{"compound": "CrCo3S4", "space_group": "P-43m", "system": "-1% biaxial strain in the (001) plane", "method": "DFT (r2SCAN)", "total energy per atom referenced to zero strain [meV/atom]": 1.901, "direction-averaged in-plane stress σip (positive for tension) [GPa]": -1.641}
{"compound": "Ta3V2CN4", "space_group": "P3m1, No. 156", "method": "DFT (PBEsol)", "mean atomic volume [Å^3/atom]": 9.9}
{"compound": "Ge3Se", "space_group": "Cmcm, No. 63", "method": "HISS", "density of states N(E) averaged over approximately EF ± 0.2 eV [states/eV per atom]": 0.360}
{"compound": "Pt5Cu", "space_group": "Cmmm", "method": "DFT (r2SCAN)", "a [Å]": 3.884, "unit-cell parameter b [Å]": 11.73, "c [Å]": 3.886, "density [g cm⁻³]": 19.49, "nearest-neighbor distance averaged over all atoms [Å]": 2.719, "d_min(Pt–any atom) [Å]": 2.704}